Computed values

hydroxylated α-cristobalite SiO$_{2}$(101) with 4.9 single silanols per nm², reaction O-H* + Zr(NMe2)4 → O-Zr(NMe2)3* + HNMe2 (first ligand exchange), cell cross-section 1.63 nm² parallel to the surface by HSE06-D3(BJ)//r2SCAN+rVV10 (remark: r2SCAN+rVV10 missed its lab check on barriers; no saddle was found; the barrier from the intact adsorbed state is unknown) => overall barrier (largest rise from any state to a later one, desorption included) 0.83 eV
Si(100)-(2×1), with one F on each dimer atom, etch step (*Ge)SiF3 → *GeF + SiF2(g) (SiF2 leaving; once the site has reacted with 2 F2; Ge in place of two of the site's Si neighbours), 1.18 nm² cell by HSE06-D3(BJ)//r2SCAN+rVV10 with a CCSD(T) cluster correction (remark: r2SCAN+rVV10 missed its lab check on barriers; other bonds change too; the products lie above the transition state; the saddle covers only part of the step) => overall barrier (largest rise from any state to a later one, desorption included) 3.34 eV
NiAl(110) with 6.5 Cl per nm² on the terrace, etch step *AlCl + *Cl → AlCl2(g) (the Al is an adatom, and takes Cl from the terrace), simulation cell with a 0.92 nm² cross-section parallel to the surface by r2SCAN+rVV10 (remark: not checked against measurements; the open-shell product is less sure) => overall barrier (largest rise from any state to a later one, desorption included) 3.14 eV
Cl-covered Si(001)-2×1, reaction SiH4(g) + Cl* → H* + SiH3Cl(g) (exchange with a surface group; the two bonds swap partners) at a surface Ge atom next to Si, 2.36 nm² cell by RPBE//r2SCAN+rVV10 (remark: not checked against measurements; includes a rearrangement after desorption; other bonds change too) => overall barrier (largest rise from any state to a later one, desorption included) 2.05 eV